We ran r²SCAN on AlCHf2In (P4/mmm) and found that its density is 10.07 g/cm³, its mean distance to the nearest neighbour is 2.332 Å, its lattice constant a is 4.561 Å, its lattice constant c is 4.050 Å and its mean distance from the Hf site to its 2 nearest neighbours is 2.281 Å. When ClIS (P1) is calculated with r²SCAN+D3(BJ), the lowest optical phonon at the zone centre (negative if imaginary) is 29.79 cm⁻¹. When ordered Mo0.5W0.5SSe (Cm) is calculated with r²SCAN+D3(BJ), the mean distance from W to its 6 nearest neighbours is 2.464 Å. We ran AK13 on Cu2O6RbSc3 (C2/m) and found that its mean electronic relative permittivity is 4.313, its onset of strong absorption (10 per μm) is 3.831 eV, its reflectance at 589 nm is 13.02 %, its refractive index at 589 nm is 2.129, its extinction coefficient at 589 nm is 0.000 and its refractive index at 193 nm is 1.834. We ran PET-MAD-S 1.6 (machine-learned potential) on MoSiTa2 (Ama2) and found that its bulk modulus is 184 GPa. When AsMgPSn (R3m) is calculated with r²SCAN-L (remark: doubtful: the gap is so narrow that the bands may be crossed or inverted), the calculated smallest direct gap is 0.093 eV. When GaInTe3 (Cmc2_1) (+1.5% [100] uniaxial strain) is calculated with r²SCAN+rVV10, the energy relative to the unstrained cell is 1.302 meV/atom and the uniaxial stress, positive in tension is 0.850 GPa. When ordered In0.5Ga0.5S0.5Te0.5 (P-3m1) (-1.5% biaxial strain parallel to (0001), zero out-of-plane strain) is calculated with r²SCAN+D3(BJ) (remark: doubtful: the gap is so narrow that the bands may be crossed or inverted), the calculated band gap is 0.09 eV. We ran PET-MAD-S 1.6 (machine-learned potential) on BPt2Zn (Imma) and found that its elastic Debye temperature is 180.5 K. We ran PET-MAD-S 1.6 (machine-learned potential) on Au3GeMg3 (R-3m) (remark: without LO-TO splitting) and found that its top optical phonon is 284 cm-1. When KYSe2 (C2/m) is calculated with GGA-PBEsol (remark: doubtful: it relaxed to a cell whose proportions differ from the given one's by over 8%), the static permittivity is 12.8. We ran r²SCAN on ordered Cd0.4Zn0.6S0.4Te0.6 (R3m) (pressure: 1 GPa) and found that its calculated band gap is 0.51 eV. We ran GGA-PBEsol on ordered In0.5Ga1.5NAs (P3m1) and found that its bulk modulus is 87 GPa. We ran HISS on AlAs4BIn2 (Amm2) (using the In2AlBP4 cell parameters) and found that its calculated band gap is 0.78 eV. When monoclinic Cu2S3Si ((001) biaxial strain, ε = +1.5%) is calculated with GGA-PBEsol, the energy relative to the unstrained cell is 4.273 meV/atom and the mean in-plane stress, positive in tension is 2.644 GPa. We ran GGA-PBEsol on TiCuAl2 (P4/mmm) and found that its energy of formation is -0.40 eV/atom.